First-principles data

the gas-phase reaction WCl5(OMe2) → WCl5 + Me2O was studied in CCSD(T)//PBE0-D3(BJ) (remark: spin-orbit coupling is treated only roughly), where its DH_298 (bond dissociation enthalpy) equals 77.9 kJ/mol.

Within r2SCAN-D4//PBE0-D3(BJ), the gas-phase reaction ZrMe(OMe)3 → Zr(OMe)3 + Me (remark: not checked against measurements) is found to have a DH_298 (bond dissociation enthalpy) of 276.3 kJ/mol.

Within ωB97M-V//PBE0-D3(BJ), the gas-phase reaction InMe2Et → InMe2 + Et (remark: not checked against measurements) is found to have a DH_298 (bond dissociation enthalpy) of 245.4 kJ/mol, a Gibbs free energy of reaction at 298 K and 1 bar of 196 kJ/mol, a Gibbs free energy of reaction at 500 K and 1 bar of 160 kJ/mol and a Gibbs free energy of reaction at 700 K and 1 bar of 125 kJ/mol.

the gas-phase reaction SbH2Cl → SbH2 + Cl was studied in ωB97M-V//PBE0-D3(BJ), where its DH_298 (bond dissociation enthalpy) equals 316.2 kJ/mol, its Gibbs free energy of reaction at 298 K and 1 bar equals 280 kJ/mol, its Gibbs free energy of reaction at 500 K and 1 bar equals 256 kJ/mol and its Gibbs free energy of reaction at 700 K and 1 bar equals 231 kJ/mol.

Within PBE0-D3(BJ), the gas-phase reaction Si(NMe2)(OH)3 → Si(OH)3 + NMe2 (remark: not checked against measurements) is found to have a DH_298 (bond dissociation enthalpy) of 403.4 kJ/mol and an entropy of reaction, ΔS_rxn (T = 298 K, P = 1 bar) of 191 J/(mol K).

the gas-phase reaction HfCp2Cl2 → HfCp2Cl + Cl was studied in ωB97M-V//PBE0-D3(BJ) (remark: not checked against measurements), where its DH_298 (bond dissociation enthalpy) equals 452.6 kJ/mol, its Gibbs free energy of reaction at 298 K and 1 bar equals 411 kJ/mol, its Gibbs free energy of reaction at 500 K and 1 bar equals 383 kJ/mol and its Gibbs free energy of reaction at 700 K and 1 bar equals 356 kJ/mol.

the gas-phase reaction MoO2Cl2(NMe3) → MoO2Cl2 + NMe3 was studied in ωB97M-V//PBE0-D3(BJ) (remark: this method missed its lab check), where its DH_298 (bond dissociation enthalpy) equals 85.2 kJ/mol, its Gibbs free energy of reaction at 298 K and 1 bar equals 32 kJ/mol, its Gibbs free energy of reaction at 500 K and 1 bar equals -4 kJ/mol and its Gibbs free energy of reaction at 700 K and 1 bar equals -40 kJ/mol.

Within ωB97M(2)//PBE0-D3(BJ), the gas-phase reaction Pt(PF3)3 → Pt(PF3)2 + PF3 (remark: not checked against measurements) is found to have a DH_298 (bond dissociation enthalpy) of 133.0 kJ/mol.

Within ωB97M(2)//PBE0-D3(BJ), the gas-phase reaction WF6(CO) → WF6 + CO (remark: this method missed its lab check; a ligand is only loosely held) is found to have a DH_298 (bond dissociation enthalpy) of 0.9 kJ/mol.

Within ωB97M-V//PBE0-D3(BJ), the gas-phase reaction Ti(NMe2)3(OiPr) → Ti(NMe2)2(OiPr) + NMe2 (remark: not checked against measurements; unsure, as CCSD(T) disagrees) is found to have a DH_298 (bond dissociation enthalpy) of 307.9 kJ/mol, a Gibbs free energy of reaction at 298 K and 1 bar of 248 kJ/mol, a Gibbs free energy of reaction at 500 K and 1 bar of 207 kJ/mol and a Gibbs free energy of reaction at 700 K and 1 bar of 166 kJ/mol.

the gas-phase reaction MoF5(SMe) → MoF5 + SMe was studied in r2SCAN-D4//PBE0-D3(BJ) (remark: not checked against measurements), where its DH_298 (bond dissociation enthalpy) equals 170.7 kJ/mol.

Within ωB97M-V//PBE0-D3(BJ), the gas-phase reaction PdCl2(PMe3)2 → PdCl(PMe3)2 + Cl (remark: not checked against measurements) is found to have a DH_298 (bond dissociation enthalpy) of 364.0 kJ/mol, a Gibbs free energy of reaction at 298 K and 1 bar of 318 kJ/mol, a Gibbs free energy of reaction at 500 K and 1 bar of 287 kJ/mol and a Gibbs free energy of reaction at 700 K and 1 bar of 257 kJ/mol.

Within ωB97M-V//PBE0-D3(BJ), the gas-phase reaction ReO3(NEt2) → ReO3 + NEt2 (remark: not checked against measurements) is found to have a DH_298 (bond dissociation enthalpy) of 341.1 kJ/mol, a Gibbs free energy of reaction at 298 K and 1 bar of 286 kJ/mol, a Gibbs free energy of reaction at 500 K and 1 bar of 248 kJ/mol and a Gibbs free energy of reaction at 700 K and 1 bar of 210 kJ/mol.

the gas-phase reaction NiCl2(NMe3) → NiCl2 + NMe3 was studied in ωB97M(2)//PBE0-D3(BJ) (remark: this method missed its lab check), where its DH_298 (bond dissociation enthalpy) equals 140.0 kJ/mol.

the gas-phase reaction Cu(hfac)2(NCMe) → Cu(hfac)2 + MeCN (NCMe: acetonitrile, hfac: hexafluoroacetylacetonato) was studied in r2SCAN-D4//PBE0-D3(BJ) (remark: this method missed its lab check), where its DH_298 (bond dissociation enthalpy) equals 44.2 kJ/mol.

the gas-phase reaction ZnCl(OiPr) → ZnCl + OiPr was studied in CCSD(T)//PBE0-D3(BJ) (remark: not checked against measurements), where its DH_298 (bond dissociation enthalpy) equals 375.8 kJ/mol.

Within PBE0-D3(BJ), the gas-phase reaction TaF5(NH3) → TaF5 + NH3 (remark: not checked against measurements) is found to have a DH_298 (bond dissociation enthalpy) of 123.2 kJ/mol and an entropy of reaction, ΔS_rxn (T = 298 K, P = 1 bar) of 140 J/(mol K).

Within r2SCAN-D4//PBE0-D3(BJ), the gas-phase reaction SnMe3(nBu) → SnMe3 + nBu is found to have a DH_298 (bond dissociation enthalpy) of 247.5 kJ/mol.

the gas-phase reaction Zr(NMe2)3(NEtMe) → Zr(NMe2)3 + NEtMe was studied in ωB97M-V//PBE0-D3(BJ) (remark: not checked against measurements), where its DH_298 (bond dissociation enthalpy) equals 370.8 kJ/mol, its Gibbs free energy of reaction at 298 K and 1 bar equals 315 kJ/mol, its Gibbs free energy of reaction at 500 K and 1 bar equals 275 kJ/mol and its Gibbs free energy of reaction at 700 K and 1 bar equals 236 kJ/mol.

the gas-phase reaction Cu(hfac) → Cu + hfac (hfac: hexafluoroacetylacetonato) was studied in r2SCAN-D4//PBE0-D3(BJ) (remark: not checked against measurements), where its DH_298 (bond dissociation enthalpy) equals 377.0 kJ/mol.

the gas-phase reaction HfF3(OH) → HfF2(OH) + F was studied in ωB97M-V//PBE0-D3(BJ) (remark: not checked against measurements), where its DH_298 (bond dissociation enthalpy) equals 666.1 kJ/mol, its Gibbs free energy of reaction at 298 K and 1 bar equals 623 kJ/mol, its Gibbs free energy of reaction at 500 K and 1 bar equals 595 kJ/mol and its Gibbs free energy of reaction at 700 K and 1 bar equals 567 kJ/mol.

Within r2SCAN-D4//PBE0-D3(BJ), the gas-phase reaction BiCl2(NHMe) → BiCl2 + NHMe (remark: not checked against measurements) is found to have a DH_298 (bond dissociation enthalpy) of 194.4 kJ/mol.

the gas-phase reaction InMe2(SiH3) → InMe(SiH3) + Me was studied in ωB97M-V//PBE0-D3(BJ) in PySCF (remark: not checked against measurements), where its DH_298 (bond dissociation enthalpy) equals 264.7 kJ/mol.

Within ωB97M(2)//PBE0-D3(BJ), the gas-phase reaction SiCl3(NHiPr) → SiCl3 + NHiPr (remark: not checked against measurements) is found to have a DH_298 (bond dissociation enthalpy) of 448.5 kJ/mol.